Calculated properties

| Crystal | Case | Method | Remark | net per-cycle Co growth at 300 °C [atoms/nm²] | net per-cycle Si growth at 300 °C [atoms/nm²] |
|---|---|---|---|---|---|
| CoSi$_2$ film grown by thermal ALD from sequential Co(CO)$_3$(NO) and SiH$_3$CH$_3$ exposures, in that order, on Co/Si-terminated CoSi$_2$(110) | doses: 10 Pa for 2 s then 100 Pa for 10 s, with 5 s purges | a mean-field microkinetic model on rev-vdW-DF2 (worse than guessing on published processes) | this model missed its lab check; the model has no sink for the precursor's carbon, so any that stays limits growth; saturation is unsure, as dense layers rebuild the surface; self-limited growth, with solid C favoured | 0.61 | 1.2 |